Ag$_{3}$BiSe$_{4}$ (space group Pmn2$_{1}$, No. 31) by r²SCAN => average DOS within approximately ±0.4 eV of the Fermi level 0.511 states/eV per atom
AlCu$_{4}$GaScTi (space group P4/mmm, No. 123), Cu-site Ni, 1 of 16 replaced by r2SCAN+rVV10 => average DOS within approximately ±0.4 eV of the Fermi level 0.314 states/eV per atom
F$_{6}$NbPb (space group Fm$\bar{3}$m, No. 225), Nb-site vanadium, 1 of 4 replaced by PBEsol => substitutional energy -0.7 eV
Hf$_{3}$S$_{10}$Ti$_{2}$, S-site P (site 3 of 5) in a sheet, 1 of 20 replaced by PBEsol (remark: doubtful) => work function φ 6.1 eV
Pt$_{3}$Rb$_{2}$S$_{4}$ (space group Fmmm, No. 69), neutral missing Pt atom (site 2 of 2), vs. pure elements, 36 atoms/cell by PBEsol => defect formation enthalpy ΔH$_{f}$ 1.7 eV
CoTi$_{2}$ (100) (space group I4/mcm, No. 140), slab thickness = 8.7 Å by r2SCAN+rVV10 => work function φ 2.9 eV
Rb3NbSe2Te2 (space group Fmm2) by optB88-vdW => ΔH$_{f}$ -1.0 eV atom⁻¹
CuSb$_{2}$Ti$_{5}$ (space group C2/c, No. 15), neutral antisite Sb on the Cu sublattice, vs. pure elements, 32 atoms/cell by LDA (remark: doubtful: it includes the strain energy of another functional's geometry) => defect formation enthalpy ΔH$_{f}$ -1.9 eV